gas-phase ligand exchange between GaF₃ and BCl₃ to form GaClF₂ and BCl₂F
functional: ωB97X-D3(BJ)
newly formed Ga–Cl bond distance in product 1: 2.09 Å
MBO(Ga–Cl) for the new bond in the first product: 1.22
Hirshfeld charge of Ga in the first product: 0.72 e
new B–F bond length in the second product: 1.32 Å
Mayer bond order of the new B-F bond in the second product: 1.27
Hirshfeld (stockholder) charge on the second product's B atom: 0.25 e

gaseous GaCl2(dmae), dmae: 2-dimethylaminoethoxo
functional: PBE0-D3(BJ)
Ga-Cl internuclear separation (center-ligand): 2.154 Å
Ga-O internuclear separation (center-ligand): 1.810 Å
Ga-N internuclear separation (center-ligand): 2.077 Å
IAO partial charge of the central Ga atom: 0.90 e
atoms-in-molecules (AIM) charge of the central Ga atom: 1.74 e